Crystal & Symmetry & System & Method & Remark & E$_{form}$ [eV/atom] & experimental value \\
\hline
Ge$_3$Si$_2$C$_3$ & P3m1, trigonal & - & PBEsol & - & 0.45 & - \\
Hf$_2$GeSiO$_8$ & I$\bar{4}$m2, tetragonal & - & PBEsol & - & -3.01 & - \\
GaGe$_2$InTe$_5$ & P3m1, trigonal & - & r2SCAN & doubtful: it includes the strain energy of another functional's geometry & -0.16 & - \\
magnesium metasilicate (MgSiO$_3$) & R32, rhombohedral & - & r2SCAN & doubtful: it includes the strain energy of another functional's geometry & -2.90 & MgSiO3 (phase not stated): formation enthalpy -370.2 kcal/mol (298 K) \\
ordered InAs$_{0.5}$Sb$_{0.5}$ & Pmn2$_1$, orthorhombic & - & PBEsol & - & -0.12 & - \\
Zr$_3$SiO$_8$ & Pmmm, orthorhombic & - & PBEsol & - & -3.00 & - \\
Ru$_4$Ge$_3$C & R3, rhombohedral & - & PET-MAD-S 1.6+D3(BJ) (machine-learned potential) & - & 0.02 & - \\
CuGaBTe$_4$ & I$\bar{4}$, tetragonal & - & PBE & - & -0.01 & - \\
Cs2ZrCl3I3 & R3m & - & PET-OMat-S (machine-learned potential) & - & -1.80 & - \\
scandium indium aluminum nitride (Sc$_3$InAlN$_5$) & Cm, monoclinic & - & SevenNet-l3i5+D3(BJ) (machine-learned potential) & - & -1.45 & - \\
niobium disulphide (NbS$_2$) & - & isolated sheet & PBEsol & - & -1.15 & - \\
W$_3$GeSi$_5$ & Cm, monoclinic & - & r2SCAN+rVV10 & doubtful: it includes the strain energy of another functional's geometry & -0.25 & - \\
hafnium vanadium sulfide (HfVS$_4$) & C2/m, monoclinic & ferromagnetic configuration & SCAN & doubtful: it includes the strain energy of another functional's geometry & -1.35 & - \\
scandium aluminum nitride (Sc$_3$AlN) & Pm$\bar{3}$m, cubic & - & LDA & - & -1.40 & - \\
RuFe3Pb4 & R3 & - & PET-OMat-S (machine-learned potential) & doubtful: it relaxed to a cell whose proportions differ from the given one's by over 8% & 0.56 & - \\
Ti-Nb compound Ti$_5$Nb & Pmm2, orthorhombic & - & PET-OMAD-S (machine-learned potential) & - & 0.02 & - \\
Al$_{3}$BiLa$_{2}$O$_{9}$ & No. 164 & - & r2SCAN+rVV10 & doubtful: it includes the strain energy of another functional's geometry & -3.29 & - \\
Ag2PbGeS4 & Ama2 & - & MACE-MPA-0 (machine-learned potential) & - & -0.32 & Ag2PbGeS4 (phase not stated): formation enthalpy -303.6 kJ/mol (298 K, saturated solid solution based on the compound, extrapolated from 240-290 C, EMF) \\
indium gallium aluminum antimonide (In$_2$GaAlSb$_4$) & Cm, monoclinic & - & vdW-DF & doubtful: it includes the strain energy of another functional's geometry & -0.14 & - \\
K$_2$Ca$_2$AsBi & P4mm, tetragonal & - & LAK & - & -0.82 & - \\
PbSiCSn & P3m1, trigonal & - & PBE & - & 0.12 & - \\
hafnium tantalum carbide (HfTa$_2$C$_3$) & P2$_1$/m, monoclinic & - & PET-OMAD-S (machine-learned potential) & - & -0.84 & - \\
β-germanium(IV) nitride & P6$_3$/m, hexagonal & - & RPBE+D3 & doubtful: it includes the strain energy of another functional's geometry & 0.05 & Ge3N4 (phase not stated): formation enthalpy -65.3 kJ/mol, or -0.0967 eV/atom (298 K) \\
Eu3Al2P4 & C2/c & - & PBE+U & - & -1.02 & - \\
Ba2CoZnS4 & P4/mmm & - & PET-OMat-S (machine-learned potential) & - & -1.13 & - \\
Sc2Ru3Pd3C2 & P-4m2 & - & PET-OMat-S (machine-learned potential) & - & -0.27 & - \\
L12 PdFe$_3$ & Pm$\bar{3}$m, cubic & - & r2SCAN & doubtful: it includes the strain energy of another functional's geometry & 0.02 & - \\
Li$_5$SbO$_5$ & C2/m, monoclinic & - & SevenNet-0 (machine-learned potential) & - & -1.91 & - \\
CsCl-type CoFe & - & - & r2SCAN & doubtful: it includes the strain energy of another functional's geometry & -0.22 & - \\
LiAgC12 & P6/mmm & - & PBE & - & 0.01 & - \\
MgZnSSe & P3m1 & - & rSCAN & - & -1.21 & - \\
MgGeTe3 & Pm & - & rev-vdW-DF2 & - & -0.28 & - \\